Simulation summary

Ti_{Zn} in ZnSe (zinc(II) selenide) (defect charge of +2) was studied in r2SCAN (remark: such values missed their lab check, which had only other elements), where its initial-state Se 3d binding-energy shift from the perfect crystal (mean over 4 atoms 2.4 Å from the defect's centre) equals 1.09 eV and its initial-state Zn 2p binding-energy shift from the perfect crystal (mean over 11 atoms 4.1 Å from the defect's centre) equals 0.76 eV.